Calculated properties

compound & symmetry & case & theory & remark & E$_{form}$ [eV] \\
\hline
cubic Na$_{3}$PoF & Pm-3m & neutral V$_{\mathrm{Na}}$ center, 40-atom supercell, elemental reference states & optB86b-vdW & doubtful: it includes the strain energy of another functional's geometry & 2.11 \\
rhombohedral Al$_{7}$PAs$_{6}$ & R3m & neutral V$_{\mathrm{As}}$ center (site 4 of 6), 42-atom supercell, elemental reference states & LDA & doubtful: it includes the strain energy of another functional's geometry & 4.27 \\
trigonal ZrPt$_{3}$Se$_{5}$Te$_{3}$ & P3m1 & neutral V$_{\mathrm{Se}}$ center (site 1 of 5), 36-atom supercell, elemental reference states & PET-OMAD-S (machine-learned potential) & doubtful: it includes the strain energy of another functional's geometry & 1.84 \\
Nb3Mo3AgAl & R3 & neutral Ag vacancy, 32-atom cell, from the pure elements & PBEsol & - & 2.24 \\
Zr3InC & Pm-3m & neutral In vacancy, 40-atom cell, from the pure elements & HSE06 & doubtful: it includes the strain energy of another functional's geometry & 3.94 \\
SrAgO2 & P4/mmm & neutral O vacancy, 32-atom cell, from the pure elements & MACE-MPA-0 (machine-learned potential) & - & 1.65 \\
trigonal NbMo$_{3}$SSe$_{7}$ & P3m1 & neutral V$_{\mathrm{Mo}}$ center (site 2 of 3), 36-atom supercell, elemental reference states & rVV10 & - & 4.78 \\
monoclinic Hf$_{3}$WAl$_{8}$ & Cm & neutral V$_{\mathrm{Hf}}$ center (next to 12 Al and 4 Hf), 36-atom supercell, elemental reference states & HSE06 & doubtful: it includes the strain energy of another functional's geometry & 3.22 \\
monoclinic SnGe$_{4}$Se$_{4}$Te & Cm & neutral V$_{\mathrm{Ge}}$ center (site 4 of 4), 30-atom supercell, elemental reference states & r2SCAN & doubtful: it includes the strain energy of another functional's geometry & -0.22 \\
trigonal TiWCo$_{8}$Al$_{2}$ & P3m1 & neutral V$_{\mathrm{Al}}$ center (next to 3 Al, 12 Co and 1 Ti), 36-atom supercell, elemental reference states & r2SCAN & - & 2.67 \\
tetragonal La$_{2}$Ir$_{4}$CuSi$_{3}$ & P-4m2 & neutral V$_{\mathrm{Si}}$ center (4-fold site), 30-atom supercell, elemental reference states & PBEsol & - & 2.58 \\
SrBe2P2 & I4/mmm & neutral P vacancy, 25-atom cell, from the pure elements & PET-MAD-S 1.6 (machine-learned potential) & - & 3.29 \\